r²SCAN+rVV10 run on NaCl-type lanthanum antimonide, (110) surface plane, terminated by half a plane of LaSb, with LaSb beneath finished: isotropic surface stress f (tensile positive) = 0.5 N/m
r²SCAN with HSE06 band edges run on praseodymium indate in Pnma, praseodymium-site vacancy (remark: further charges may be stable) finished: zero-phonon line energy E_ZPL for capture of an electron by the defect with charge -2 = 2.59 eV, Franck–Condon shift for electron capture at charge -2 = 1.04 eV, average phonon energy ⟨ħω⟩ for electron trapping at a defect of charge -2 = 43 meV, S (Huang–Rhys, lower bound) for e⁻ capture at q = -2 = 24.1, classical CC-diagram barrier to nonradiative electron trapping by a defect of charge -2 = 0.58 eV, luminescence peak if a centre of charge -2 captures an electron radiatively = 1.55 eV
r2SCAN meta-GGA run on Hf3Si2 in P4/mbm, (110) surface plane, Hf-terminated, with 2 Hf beneath finished: work function Φ = 4.07 eV
r²SCAN with HSE06 band edges run on La2Ti2SiO9 in C2/m, lanthanum-site vacancy, site 4i at 0.11 0 0.69 finished: zero-phonon line energy E_ZPL for capture of an electron by the defect with charge -2 = 2.58 eV, Franck–Condon shift for electron capture at charge -2 = 1.12 eV, average phonon energy ⟨ħω⟩ for electron trapping at a defect of charge -2 = 73 meV, classical CC-diagram barrier to nonradiative electron trapping by a defect of charge -2 = 0.48 eV, luminescence peak if a centre of charge -2 captures an electron radiatively = 1.46 eV, emission linewidth at 300 K for electron capture by the -2 charge state = 0.71 eV